Calculations on Mg2PbSiSb4 (space group I-4) (+0.8% biaxial strain in the (001) plane) with PET-MAD-S 1.6+D3(BJ) (machine-learned potential) yield a strain energy E_s of 0.637 meV/atom and a mean biaxial stress (tension positive) of 0.388 GPa.
With r2SCAN, we obtain for BeCd2ZnTe4 (space group R3m) (+2% biaxial strain in the (0001) plane) a strain energy E_s of 5.979 meV/atom and a mean biaxial stress (tension positive) of 1.536 GPa.
With EAM (force field), we obtain for Ta3WCo2 (space group Fmm2, #42) (+0.75% (001) biaxial strain) a strain energy E_s of 1.606 meV/atom and a mean biaxial stress (tension positive) of 2.225 GPa.
With r2SCAN, we obtain for chalcopyrite copper indium sulfide (space group I-42d, #122) ((001) biaxial strain, ε_∥ = +3%, ε_⊥ = 0) a strain energy E_s of 17.25 meV/atom and a mean biaxial stress (tension positive) of 4.060 GPa.
With PET-OMAD-S (machine-learned potential), we obtain for CdZn2S3 (space group I-4m2, #119) (+1.5% (001) biaxial strain) a strain energy E_s of 2.123 meV/atom and a mean biaxial stress (tension positive) of 1.071 GPa.
Calculations on AlGe2Sb (space group I-42d, #122) (+1.6% (001) biaxial strain) with MS1 yield a strain energy E_s of 4.420 meV/atom and a mean biaxial stress (tension positive) of 1.664 GPa.
Calculations on MgZn3O4 (space group Cmmm, #65) ([100] axis strained uniaxially by -1.2%) with PET-MAD-S 1.6 (machine-learned potential) yield a strain energy E_s of 1.071 meV/atom and a uniaxial stress (+ tensile, − compressive) of -2.905 GPa.
Calculations on GaAlSeS (space group P3m1, #156) (-2% (0001) biaxial strain) with r²SCAN+D3(BJ) yield a strain energy E_s of 8.366 meV/atom and a mean biaxial stress (tension positive) of -2.916 GPa.
Calculations on Si5C3Ge2 (space group I-4m2) (+1.6% biaxial strain in the (001) plane) with PBEsol (remark: doubtful) yield a strain energy E_s of 3.964 meV/atom.
Calculations on 1T-platinum disulfide (space group P-3m1, #164) ((10-10) biaxial strain, ε_∥ = +3%, ε_⊥ = 0) with SevenNet-l3i5+D3(BJ) (machine-learned potential) yield a strain energy E_s of 14.54 meV/atom and a mean biaxial stress (tension positive) of 3.940 GPa.
With WC, we obtain for BeGaAlSe4 (space group I-4, #82) (+1.6% (001) biaxial strain) a strain energy E_s of 2.374 meV/atom and a mean biaxial stress (tension positive) of 1.115 GPa.
Calculations on AgCd2AlTe4 (space group I-42m, #121) (+1.5% (001) biaxial strain) with PBEsol yield a strain energy E_s of 1.902 meV/atom and a mean biaxial stress (tension positive) of 0.628 GPa.